First-principles data

r2SCAN predicts that an O atom (bonded to 2 In and 2 Zn; 3.42 Å from the defect) at interstitial H (charge -1; as a hydroxyl; nearest metals Zn at 2.4 Å, Ga at 2.5 Å, In at 2.5 Å, In at 2.8 Å and Ga at 3.2 Å) in amorphous InGaZnO4 of low density (5.53 g/cm³) (remark: not checked against measurements; a learned potential made the glass; metals trap two of the electrons, and in HSE06 such forms are almost never as stable as charge +1; includes a lasting rearrangement of the glass; without the cell's charged background, about 0.2 eV higher per unit of positive charge; with the core hole its sign may differ) has an initial-state O 1s core-level shift (CLS) from the mean O binding energy in the defect-free film of -0.32 eV and an initial-state oxygen 1s core-electron binding energy minus that of the same atom without the defect of 0.03 eV.

r2SCAN+rVV10 predicts that the band of the O-H stretch of OH bonded to Ge (3 modes per cell) at the reacting site before the step O-H* + Hf(NEtMe)4 → O-Hf(NEtMe)3* + HNEtMe on Ge(100)-(2×1) surface made up of H–Ge–Ge–OH dimers with all OH groups on one side of the row (1.3 nm² supercell) has a harmonic wave number of the lowest-energy mode in the band of 3755 1/cm and a position of the band's highest-lying mode in the harmonic approximation of 3762 1/cm.

ωB97X-D3(BJ) predicts that an oxidative-addition intermediate in the homogeneous gas reaction between RhCl(PF3) and SiH2Cl2 that produces Rh(SiH2Cl)Cl2(PF3) (triplet, with both the old and the new bonds, off the path) has a Si-Cl internuclear distance for the bond broken in going from reactants to products of 2.07 angstrom, a MBO of the Si–Cl bond that breaks in the reaction of 1.03, a r(Rh–Si) for the bond made in the reaction of 2.51 angstrom, a Mayer bond order (MBO) of the Rh–Si bond created during the reaction of 0.40, a r(Rh–Cl) for the bond made in the reaction of 2.68 angstrom and a Mayer bond order (MBO) of the Rh–Cl bond created during the reaction of 0.30.

LAK on r2SCAN geometries gives an O atom (bonded to 3 Ga; 3.72 Å from the defect) at interstitial H (charge -1; as H on metal; nearest metals Ga at 1.6 Å, Ga at 2.8 Å, Ga at 2.9 Å, Ga at 3.0 Å and Ga at 3.2 Å) in am-Ga$_{2}$O$_{3}$ (remark: such values missed their lab check; a learned potential made the glass; usually not the lowest form at this charge) a ¹⁷O quadrupole coupling C_Q (eQV_zz/h) of 5.34 MHz.

B2GP-PLYP-D3(BJ)//ωB97X-D3(BJ) gives the gas-phase dissociative ionization e⁻ + Ni(CO)3(SMe2) → Ni(CO)3⁺ + Me2S + 2 e⁻ (remark: not checked against measurements; the double hybrid and the other functionals disagree) a thermochemical threshold at 0 K of 10.89 eV.

r2SCAN with HSE06 band edges + a polaron self-interaction correction gives Zn on the Sc site in Al$_{7}$N$_{8}$Sc in Cm (chemically ordered alloy) (remark: this method missed its lab check on levels) a zero-phonon transition energy for electron capture by the q = 0 defect of 3.89 eV, a reorganisation energy λ for electron capture by a centre of charge 0 of 0.51 eV, a mean phonon energy of the q → q − 1 electron-capture transition with q = 0 of 75 meV, a lower limit of the Huang-Rhys parameter for electron capture at q = 0 of 6.8, a classical electron capture barrier ΔE$_{b}$ (initial charge 0) of 5.59 eV and a photoluminescence linewidth at 300 K for recombination of a conduction-band electron with the defect in charge state 0 of 0.49 eV.

r2SCAN predicts that Ge on the Ni site in NiSi (nickel monosilicide) in Pnma (rich limits from the elemental reference phases or the onset of spontaneous vacancy formation, neglecting secondary compound phases) (remark: not checked against measurements) has a solution energy of Ge under Ni-rich conditions, relative to bulk Ge of 3.64 eV and a solution energy of Ge under Si-rich conditions, relative to bulk Ge of 2.70 eV.

PBE0-D3(BJ)//ωB97X-D3(BJ) gives the gas-phase dissociative ionization e⁻ + TaCl4(dmp) → TaCl4 + dmp⁺ (rearranged) + 2 e⁻ (dmp: 3-dimethylaminopropyl) (remark: not checked against measurements) a thermochemical threshold at 0 K of 8.16 eV.

r2SCAN predicts that layered hexagonal (held flat) AlN with Zr on 18.8% of the cation sites and compensating vacancies on 6.25% of the cation sites (stress-free, one quasi-random Al36Zr9N48 cell) (remark: not checked against measurements) has a cell parameter a of 3.387 angstrom and a unit-cell dimension along the c axis of 4.308 angstrom.

HSE06 gives Br on the O site in alpha-alumina (N↑ − N↓ equivalent to 1 μB at q = 0 and 0 μB at q = -1) (remark: one charge is never the lowest (negative U)) an E(0/1−) - E$_{VBM}$ of 7.23 eV and an E$_{CBM}$ - E(0/1−) of 0.88 eV.

ωB97X-D3(BJ) predicts that the gas-phase reaction RhF$_{6}$ + HI → RhF$_{5}$I + HF has a transition-state entropy at 298 K and 1 bar (relative to the separated reactants, quartet path, step 2 of 2) of -106.2 J/(mol K) and a zero-point contribution to the transition-state enthalpy (relative to the separated reactants, quartet path, step 2 of 2) of 10.2 kJ/mol.

optB88-vdW//rev-vdW-DF2 predicts that *PF$_{2}$O → *PF$_{2}$ + *O over Rh(211) (remark: the same calculation in rev-vdW-DF2 missed its lab check) has a transition-state energy relative to the adsorbed reactant of 0.95 eV.

r2SCAN predicts that interstitial Cu diffusion in bixbyite indium oxide in Ia$\bar{3}$ (path: the lowest for long-range travel, charge +2) (remark: not checked against measurements) has a migration energy of 0.30 eV.

rev-vdW-DF2 predicts that *CH$_{2}$CHCHO → *CHCHCHO + *H over Cu(111) has a d$_{TS}$(C-H), breaking bond of 1.67 angstrom, an imaginary frequency of the transition state (magnitude, rigid slab) of 992 1/cm, a q$_{ads}$(TS), net Bader charge of -0.74 e and a ΔZPE‡ (forward) of -0.17 eV.

r2SCAN+rVV10 predicts that a substrate-free ZrO$_{2}$ film with a thickness of 5 cation layers, cut parallel to the (111) plane of the polar Pca21 crystal (biaxially strained by -1.5%, positive and negative faces capped with OH⁻ and H⁺ respectively, 1 of each per 44 Å² cell, polar axis [001]) (remark: not checked against measurements; sensitive to the arrangement of H; the k-mesh can miss a band edge) has an IP of the P+ surface of 6.56 eV, an IP on the negative side of the polarization of 6.34 eV, an electron affinity (positive polarization face) of 2.33 eV, an electron affinity of the negative polar surface of 2.11 eV and a theoretical bandgap (counting any surface states) of 4.2 eV.

HSE06 on r2SCAN geometries gives an O atom (bonded to 3 Ga at 1.85 to 2.08 Å) in amorphous In-Ga oxide (In:Ga = 1:1) (defect-free, quenched sample 1) (remark: such values missed their lab check; a learned potential made the glass) a ¹⁷O quadrupole coupling C_Q (eQV_zz/h) of 5.63 MHz.

PBEsol gives interstitial O in a stack of monoclinic HfO2(010) between Pt(111) electrodes (2.9 Å inside the electrode from interface 1, 9.4×10¹³ per cm²) (remark: one site in one model; only its sign was checked against measurements) a change in electron barrier height, ΔΦ$_{B}$,n (positive = higher EWF) of 0.02 eV.

r2SCAN on r2SCAN+rVV10 geometries gives an O atom (in CO; bonded to C) of reacted W(CO)6 (split into C5O5W (on Si) and CO (on Si)) on bare Si(100), with buckled dimers (p(2×2)) (coverage 0.85 per nm²) (remark: other products may be lower; less sure, as electrons probably drifted into a level that the hole pulls down) an O Bader charge (core-hole state, incl. hole charge) of -0.69 e and a core-hole-induced increase in the adsorbate's Bader electron count (overestimates CT) of 0.78.

r2SCAN+rVV10 gives polar Pca2₁ Hf$_{0.5}$Zr$_{0.5}$O$_{2}$ containing Gd on 6.25% of cation sites together with compensating O-site vacancies on 1.56% of O sites (film orientation (001), +1% biaxial strain, single quasi-random Hf$_{15}$Zr$_{15}$Gd$_{2}$O$_{63}$ supercell, lowest unconstrained path located for switching 32 formula units) (remark: not checked against measurements; the saddle is unconfirmed) a barrier height for polarization switching of 28.6 meV per formula unit.

PBEsol gives diffusion of the Al self-interstitial along the Σ5 (310)[001] symmetric tilt grain boundary in L12 Al3Sc (remark: not checked against measurements; may depend on the cell's width) a [1$\bar{3}$0] migration barrier of 1.76 eV, a lowest-direction migration energy relative to bulk of -0.02 eV and a migration barrier in the easiest direction minus the bulk's, plus the segregation energy of -2.42 eV.

r2SCAN+rVV10 gives MoCl5 adsorbed on chlorinated monoclinic HfO2(-111), with 2.3 terminal Cl and 6.9 bridging Cl per nm² (1.31 nm² cell) (remark: includes the strain of a crowded layer) a closest Mo···Cl contact, Mo of the molecule to Cl of the surface of 2.79 angstrom, a percentage elongation of the most stretched Mo-Cl bond of the adsorbate of 3 % and a q$_{Bader}$ of the adsorbed molecule of -0.07 e.

LDA predicts that polar orthorhombic (Pca21) Hf0.5Zr0.5O2 with Si on 6.25% of the cation sites and uncompensated vacancies on 3.12% of the O sites (stress-free, one quasi-random Hf15Zr15Si2O62 cell, single domain, axis 1 the long one and 3 along the polarization as counted from fluorite) (remark: not checked against measurements; uncertain, as one strain is very soft; functionals disagree widely) has a 33 component of the piezoelectric strain tensor d of -3.0 pm/V.

r2SCAN predicts that Ga on the Cd site in zinc blende cadmium sulfide has a Ga–S nearest-neighbour bond length for charge +1 of 2.32 angstrom and a Δr(Ga) from the lattice site, q = +1 of 0.01 angstrom.

r2SCAN+rVV10 gives the reaction Mo(MeCp)(CO)2(NO) → O* + C8H7MoNO2* (Mo(MeCp)(CO)2(NO) = dicarbonyl(methylcyclopentadienyl)(nitrosyl)molybdenum) at a full inhibitor layer of (dimethylamino)trimethylsilane (bound by SiMe3(NMe2) → SiC5H14N* + ½ H2; 2.0 per nm²), less one molecule per cell, on bare Mo(110) (1.54 nm² cell) (remark: an unconfirmed saddle) a length of the reacting N–O bond in the transition-state structure of 1.64 angstrom, a length of the reacting N–Mo bond in the transition-state structure of 2.02 angstrom and a length of the reacting O–Mo bond in the transition-state structure of 2.78 angstrom.